Computed values

gamma-TiAl; optB88-vdW; Debye temperature from elastic constants 544.7 K
Pd4Ni3Ga7 (space group No. 146); PBE; magnetic moment per atom 0.00 μB per atom
xenotime YPO4 (space group No. 141); r2SCAN (remark: doubtful: it includes the strain energy of another functional's geometry); ΔH_f -3.36 eV atom⁻¹
PdPt5Ge3 (space group No. 38); rVV10; density of electronic states g(E) within roughly 0.2 eV on either side of the Fermi level 0.215 states/eV per atom